DFT results

PET-OMat-S (machine-learned potential) predicts that ScBa2BiO6 (P4/mmm) (+4.5% biaxial strain in the (001) plane) has an E_strained − E_unstrained of 45.16 meV per atom and a mean in-plane normal stress in the tension-positive convention of 9.392 GPa. DFT (PBEsol) gives cubic Ga₄SbAs₃ (P4̄3m, No. 215) (+3% uniaxial strain along [110]) an E_strained − E_unstrained of 6.086 meV per atom and a uniaxial tensile stress (negative in compression) of 2.780 GPa. DFT (PBEsol) predicts that Cs4H4Se3SO16 (P1) (+4.5% shear strain between [100] and [010]) has an E_strained − E_unstrained of 0.484 meV per atom and a shearing stress of 0.198 GPa. MACE-MPA-0 (machine-learned potential) gives orthorhombic TiTa₂NbC₄ (Cmmm, No. 65) (+0.8% biaxial strain in the (001) plane) an E_strained − E_unstrained of 2.898 meV per atom and a mean in-plane normal stress in the tension-positive convention of 5.214 GPa. PET-OMAD-S (machine-learned potential) gives Cs2ClBr (P4/mmm) (+1.2% biaxial strain in the (001) plane) an E_strained − E_unstrained of 1.168 meV per atom and a mean in-plane normal stress in the tension-positive convention of 0.429 GPa. Tersoff (force field) predicts that wurtzite gallium nitride (+3.6% biaxial strain in the (11-20) plane) has an E_strained − E_unstrained of 32.48 meV per atom and a mean in-plane normal stress in the tension-positive convention of 12.28 GPa. MACE-MPA-0 (machine-learned potential) gives Mg2Hg3Zn3S8 (P3m1) (-1% biaxial strain in the (0001) plane) an E_strained − E_unstrained of 1.447 meV per atom and a mean in-plane normal stress in the tension-positive convention of -1.001 GPa. DFT (PBE) gives cubic STO (-1% biaxial strain in the (110) plane) an E_strained − E_unstrained of 2.965 meV per atom and a mean in-plane normal stress in the tension-positive convention of -3.672 GPa. PET-OMat-S (machine-learned potential) predicts that orthorhombic KScSn₂O₆ (Pmm2, No. 25) (+1.5% biaxial strain in the (010) plane) has an E_strained − E_unstrained of 3.699 meV per atom and a mean in-plane normal stress in the tension-positive convention of 2.730 GPa. DFT (PBE) gives tetragonal CaTiO3 (I4/mcm) (-1.2% biaxial strain in the (001) plane) an E_strained − E_unstrained of 3.354 meV per atom and a mean in-plane normal stress in the tension-positive convention of -3.753 GPa. DFT (PBE) predicts that trigonal Sn₃Si (P3m1, No. 156) (-2% biaxial strain in the (0001) plane) has an E_strained − E_unstrained of 9.254 meV per atom and a mean in-plane normal stress in the tension-positive convention of -2.058 GPa. MACE-MPA-0 (machine-learned potential) gives BaCaTi2O6 (P4/mmm) (+0.75% uniaxial strain along [100]) an E_strained − E_unstrained of 0.494 meV per atom and a uniaxial tensile stress (negative in compression) of 1.678 GPa. Stillinger-Weber (force field) predicts that trigonal Cd₂HgS₂Se (P3m1, No. 156) (+1.6% biaxial strain in the (0001) plane, other dimensions held) has an E_strained − E_unstrained of 5.640 meV per atom and a mean in-plane normal stress in the tension-positive convention of 2.123 GPa. PBE+D3(BJ) predicts that hexagonal WSTe (P6̄m2, No. 187) (+1.2% uniaxial strain along [11-20]) has an E_strained − E_unstrained of 1.512 meV per atom and a uniaxial tensile stress (negative in compression) of 2.086 GPa. SevenNet-0 (machine-learned potential) predicts that monoclinic TiSe₂O₆ (P2₁/c, No. 14) (+1.5% biaxial strain in the (100) plane) has an E_strained − E_unstrained of 0.512 meV per atom and a mean in-plane normal stress in the tension-positive convention of 0.171 GPa. GFN1-xTB (tight binding) predicts that rhombohedral GeBi₂Te₄ (R3̄m, No. 166) (+2% biaxial strain in the (0001) plane) has an E_strained − E_unstrained of 4.046 meV per atom and a mean in-plane normal stress in the tension-positive convention of 1.093 GPa. PET-OMat-S (machine-learned potential) predicts that orthorhombic MnPtTe₂ (Imm2, No. 44) (+1.2% biaxial strain in the (001) plane) has an E_strained − E_unstrained of 1.610 meV per atom and a mean in-plane normal stress in the tension-positive convention of 0.957 GPa. PET-MAD-S 1.6+D3(BJ) (machine-learned potential) predicts that monoclinic Li₄AgF₅ (C2/m, No. 12) (+0.75% biaxial strain in the (001) plane) has an E_strained − E_unstrained of 0.373 meV per atom and a mean in-plane normal stress in the tension-positive convention of 0.808 GPa. DFT (PBEsol) gives cubic Tl₂MgZnH₆ (Fm3̄m, No. 225) (+2.4% biaxial strain in the (110) plane) an E_strained − E_unstrained of 4.114 meV per atom and a mean in-plane normal stress in the tension-positive convention of 2.404 GPa. DFT (PBE) predicts that Hg2SSe (P3m1) (-1.5% biaxial strain in the (0001) plane) has an E_strained − E_unstrained of 3.594 meV per atom and a mean in-plane normal stress in the tension-positive convention of -1.205 GPa. PET-OMAD-S (machine-learned potential) gives trigonal Hf₂NbO₆ (P3̄m1, No. 164) (-0.75% uniaxial strain along [1-100]) an E_strained − E_unstrained of 0.393 meV per atom and a uniaxial tensile stress (negative in compression) of -1.671 GPa. PET-MAD-S 1.6 (machine-learned potential) predicts that monoclinic Cd₆S₂SeTe₃ (Cm, No. 8) (+2% biaxial strain in the (001) plane, other dimensions held) has an E_strained − E_unstrained of 7.164 meV per atom and a mean in-plane normal stress in the tension-positive convention of 1.801 GPa. DFT (PBEsol) predicts that tetragonal SnSiC₂ (P4̄m2, No. 115) (+3% biaxial strain in the (110) plane) has an E_strained − E_unstrained of 20.37 meV per atom and a mean in-plane normal stress in the tension-positive convention of 8.206 GPa. PET-MAD-S 1.6 (machine-learned potential) predicts that trigonal Ga₃Al₃N₅P (P3m1, No. 156) (-1% uniaxial strain along [1-100]) has an E_strained − E_unstrained of 0.830 meV per atom and a uniaxial tensile stress (negative in compression) of -2.216 GPa. GFN1-xTB (tight binding) gives orthorhombic W₂SSe₃ (Pmn2₁, No. 31) (+1.8% shear strain between [100] and [010]) an E_strained − E_unstrained of 0.303 meV per atom and a shearing stress of 0.290 GPa. DFT (PBEsol) predicts that orthorhombic MgZnSiO₄ (I2₁2₁2₁, No. 24) (+3% shear strain between [010] and [100]) has an E_strained − E_unstrained of 1.991 meV per atom and a shearing stress of 1.876 GPa. DFT (PBEsol) gives tetragonal zirconium dioxide (+2% biaxial strain in the (110) plane, other dimensions held) an E_strained − E_unstrained of 10.95 meV per atom and a mean in-plane normal stress in the tension-positive convention of 7.963 GPa. PET-OMAD-S (machine-learned potential) predicts that ZrTiSi2 (Pmc21) (-0.5% uniaxial strain along [001]) has an E_strained − E_unstrained of 0.183 meV per atom and a uniaxial tensile stress (negative in compression) of -0.771 GPa. Stillinger-Weber (force field) gives monoclinic Cd₃ZnS₃Se (Pm, No. 6) (+1.5% uniaxial strain along [010]) an E_strained − E_unstrained of 1.714 meV per atom and a uniaxial tensile stress (negative in compression) of 1.537 GPa. SevenNet-l3i5 (machine-learned potential) predicts that tetragonal BaSrIrO₄ (I4mm, No. 107) (+2.4% biaxial strain in the (001) plane) has an E_strained − E_unstrained of 9.986 meV per atom and a mean in-plane normal stress in the tension-positive convention of 3.999 GPa. DFT (PBEsol) predicts that orthorhombic Nb₂AsP (Imm2, No. 44) (+1.6% biaxial strain in the (001) plane) has an E_strained − E_unstrained of 8.847 meV per atom and a mean in-plane normal stress in the tension-positive convention of 5.573 GPa. r2SCAN+D3(BJ)-ATM predicts that HgO (P3221) (+1.5% uniaxial strain along [1-100], other dimensions held) has an E_strained − E_unstrained of 0.630 meV per atom and a uniaxial tensile stress (negative in compression) of 0.807 GPa.